compound, system, method, remark, result
Si(100)-(2×1) surface with every surface dimer terminated by one H per atom, "etch step (*Si)2(*SiH)SiH + H(g) → (*Si)2SiH2 + *SiH• (H• breaking the Si-Si dimer bond), cell area 1.18 nm²", r²SCAN+rVV10, this method missed its lab check on barriers; no saddle was found; semilocal DFT tends to lower or remove radicals' barriers, activation barrier (from the start of the path) 0.00 eV
a-SiO2 substrate with 4.1 Si-CH3 sites per square nanometre, "reaction HfCp(NMe2)3 → Hf(C5H5)(NMe2)2* + NMe2* (opening one of the surface's Si-O bonds; HfCp(NMe2)3 = (cyclopentadienyl)tris(dimethylamido)hafnium), supercell area of 1.45 nm²", HSE06-D3(BJ)//r²SCAN+rVV10, r2SCAN+rVV10 missed its lab check on barriers; an unconfirmed saddle; may include the release of crowding strain; one patch of a glass that a learned potential made; the slab may have a lower form, activation barrier (from the adsorbed state) 1.16 eV; transition-state energy (relative to the separated reactants) 0.26 eV
"amorphous Si3N4 with 4.3 NH2 and 4.3 NH per nm², carrying the product of Mo(cht)(CO)3 → Mo(cht)(CO)2* + CO", "reaction Mo(cht)(CO)2* + H2 → MoH(cht)(CO)2* + H* (with that H on an atom that held the fragment), 1.16 nm² cell", rev-vdW-DF2//r²SCAN+rVV10, not checked against measurements; a lower path may exist; its edge-sharing tetrahedra may be unusually reactive; one patch of a glass that a learned potential made; the adsorbed and transition states count from slightly different forms of the surface; the reference surface relaxed to a lower form; the slab has a lower form, activation barrier (from the adsorbed state) 1.08 eV
Si0.5Ge0.5(100)-(2×1):H (one H per dimer atom), "etch step (*Si)SiF3 + HF(g) + H2O(g) → *SiH + H2O(g) + SiF4(g) (HF breaking the last Si-Si back bond, with H2O as the proton's relay; once the site has reacted with 2 HF), at the Si initially coordinated to three F (1.58, 1.59, 1.59 Å) and one Si (2.33 Å), cleavage of its 2.33 Å bond, 1.22 nm² surface cell", HSE06-D3(BJ)//r²SCAN+rVV10 with a ωB97M-V cluster correction, r2SCAN+rVV10 missed its lab check on barriers; a higher saddle may lie on the way; one random arrangement of the alloy; the saddle covers only a later part of the step, activation barrier (from the adsorbed state) 1.60 eV; transition-state energy (relative to the separated reactants) 0.92 eV